Simulation summary

Ba2CaGa2P4 (space group C2/m) | HSE06 | ρ: 4.261 g/cc | mean nearest-neighbour distance: 2.613 Å | lattice parameter a: 15.68 Å | unit cell dimension b: 4.032 Å | c-axis length: 7.579 Å | ∠(a, c) of the conventional cell: 109.9 °
As1 Bi1 P1 Sb1 Sc4 (space group Imma, orthorhombic) | r²SCAN | ρ: 5.590 g/cc | mean nearest-neighbour distance: 2.772 Å | lattice parameter a: 7.970 Å | unit cell dimension b: 11.36 Å | c-axis length: 8.095 Å | average distance from Bi to its 6 nearest neighbors: 2.977 Å
As3 Bi2 P1 Sn8 (space group Pm, monoclinic) | PBEsol | ρ: 7.368 g/cc | mean nearest-neighbour distance: 2.854 Å | lattice parameter a: 7.129 Å | unit cell dimension b: 4.139 Å | c-axis length: 12.63 Å | ∠(a, c) of the conventional cell: 100.9 °
normal spinel MnGa2O4 | HSE06 (remark: not the ground state) | ρ: 5.664 g/cc | mean nearest-neighbour distance: 2.008 Å | lattice parameter a: 8.463 Å | average distance from Mn to its 4 nearest neighbors: 2.039 Å [lab value: a = 8.435 Å (spinel, X-ray diffraction)]
K1 Mo2 Rb5 Se8 (space group P-42m, tetragonal) | r²SCAN | ρ: 3.828 g/cc | mean nearest-neighbour distance: 2.747 Å | lattice parameter a: 8.289 Å | c-axis length: 8.146 Å | average distance from K to its 4 nearest neighbors: 3.298 Å | average distance from Rb to its 4 nearest neighbors: 3.378 Å
W3Pd (space group Pm-3n) | r²SCAN | ρ: 17.45 g/cc | mean nearest-neighbour distance: 2.575 Å | lattice parameter a: 5.003 Å | average distance from Pd to its 12 nearest neighbors: 2.797 Å
MgCd2Sc6In3 (space group C2/m) | r²SCAN | ρ: 5.384 g/cc | mean nearest-neighbour distance: 3.031 Å | lattice parameter a: 10.00 Å | unit cell dimension b: 7.098 Å | c-axis length: 7.887 Å | ∠(a, c) of the conventional cell: 108.0 °
Ba4CuAu3As4 (space group Imm2) | r²SCAN | ρ: 7.712 g/cc | mean nearest-neighbour distance: 2.863 Å | lattice parameter a: 4.521 Å | unit cell dimension b: 18.30 Å | c-axis length: 7.825 Å | average distance from Cu to its 3 nearest neighbors: 2.537 Å